Simulation summary

one iodine atom incorporated on the aluminum sublattice of RuAl at 4.2 Å below the Al/Ru-terminated (110) face was studied in rev-vdW-DF2, where its height of I relative to the top atomic plane of the clean surface equals -4.20 Å, its distance of I from the ideal lattice position equals 0.02 Å, its shortest I–Ru distance equals 2.58 Å, its shortest I–Al distance equals 3.09 Å, its net Bader charge of I equals 0.14 e and its greatest distance moved by a host atom equals 0.14 Å.